{"formula": "monoclinic Cd2Ge2P3Cl3", "sg": "C2/m, no. 12", "xc": "r2SCAN+D3(BJ)", "average DOS within approximately ±0.2 eV of the Fermi level [states/eV per atom]": 0.278}
{"formula": "cubic trizinc diantimonide", "sg": "Pn-3m, no. 224", "case": "P = 4 GPa", "xc": "r²SCAN", "average DOS within approximately ±0.2 eV of the Fermi level [states/eV per atom]": 0.179}
{"formula": "monoclinic W2MoSi6", "sg": "C2/m, no. 12", "case": "+1.5% biaxial strain parallel to (001), zero out-of-plane strain", "xc": "PBEsol", "average DOS within approximately ±0.2 eV of the Fermi level [states/eV per atom]": 0.098, "E_strained − E_unstrained [meV/atom]": 10.47, "mean in-plane stress σ∥ (positive = tensile) [GPa]": 8.150}
{"formula": "trigonal MnCoAsBr", "sg": "P3m1, no. 156", "case": "P = 4 GPa", "xc": "optB86b-vdW", "average DOS within approximately ±0.2 eV of the Fermi level [states/eV per atom]": 0.681, "average Fermi velocity [10⁵ m/s]": 2.314, "spin polarization near EF [%]": -22.16, "largest single-site spin moment (m_max) [μB]": 2.834}
{"formula": "NbAl2", "sg": "I4/mmm", "case": "on the lattice of MoAl2", "xc": "PBE", "average DOS within approximately ±0.2 eV of the Fermi level [states/eV per atom]": 1.046, "average Fermi velocity [10⁵ m/s]": 3.313}
{"formula": "Hf2Zr3Al", "sg": "R32", "xc": "LAK", "average DOS within approximately ±0.2 eV of the Fermi level [states/eV per atom]": 0.677}
{"formula": "monoclinic PtNi3GeSi3", "sg": "Pm, no. 6", "case": "under biaxial strain of +1% in the (001) plane", "xc": "PBE", "average DOS within approximately ±0.2 eV of the Fermi level [states/eV per atom]": 0.283}
{"formula": "hexagonal LiCu2", "sg": "P6/mmm, no. 191", "xc": "LDA", "average DOS within approximately ±0.2 eV of the Fermi level [states/eV per atom]": 0.272, "average Fermi velocity [10⁵ m/s]": 10.03}
{"formula": "orthorhombic WMoPt2", "sg": "Pmm2, no. 25", "xc": "r2SCAN+SOC", "average DOS within approximately ±0.2 eV of the Fermi level [states/eV per atom]": 0.626, "average Fermi velocity [10⁵ m/s]": 3.917}
{"formula": "Si7C", "sg": "P-43m", "case": "-4.5% biaxial strain in the (001) plane, other dimensions held", "xc": "GFN1-xTB (tight binding)", "average DOS within approximately ±0.2 eV of the Fermi level [states/eV per atom]": 0.202, "E_strained − E_unstrained [meV/atom]": 63.57, "mean in-plane stress σ∥ (positive = tensile) [GPa]": -13.13}
{"formula": "monoclinic In4PO4I", "sg": "C2/m, no. 12", "case": "under uniaxial strain of +3% in the [100] direction", "xc": "LDA", "remark": "doubtful: the average over energy may be far from the value at the Fermi level itself, and can even change the other way", "average DOS within approximately ±0.2 eV of the Fermi level [states/eV per atom]": 0.370}
{"formula": "trigonal WTa2", "sg": "P-3m1, no. 164", "xc": "PBE", "average DOS within approximately ±0.2 eV of the Fermi level [states/eV per atom]": 0.998, "average Fermi velocity [10⁵ m/s]": 4.658}
{"formula": "hexagonal ZrZnP", "sg": "P-62m, no. 189", "case": "under uniaxial strain of -1.2% in the [0001] direction", "xc": "PBEsol", "average DOS within approximately ±0.2 eV of the Fermi level [states/eV per atom]": 0.584, "E_strained − E_unstrained [meV/atom]": 1.064, "tension-positive uniaxial stress [GPa]": -1.989}
{"formula": "orthorhombic GeSi4C", "sg": "Imm2, no. 44", "case": "under uniaxial strain of +2% in the [001] direction", "xc": "r²SCAN", "average DOS within approximately ±0.2 eV of the Fermi level [states/eV per atom]": 0.031}
{"formula": "tetragonal Y4Pd4SiBi", "sg": "P4/m, no. 83", "xc": "AM05", "average DOS within approximately ±0.2 eV of the Fermi level [states/eV per atom]": 0.593}
{"formula": "rhombohedral Ti5CN4", "sg": "R-3m, no. 166", "case": "in the unit cell of Zr5CN4", "xc": "revPBE", "average DOS within approximately ±0.2 eV of the Fermi level [states/eV per atom]": 0.582}